First-principles data

* NiMgSiO4 in No. 74: r2SCAN+U calculated electronic band gap 4.2 eV
* SiAs2Te4 in P42/m: r2SCAN+rVV10 mass density 4.77 g/cm3, E_coh 3.00 eV atom⁻¹
* Se8S in No. 5: r²SCAN mass density 4.22 g/cm3, energy relative to competing phases 12 meV per atom, E_coh 2.56 eV atom⁻¹
* ScZrW2MoC5 in P63mc: r²SCAN ΔH_f -0.4 eV atom⁻¹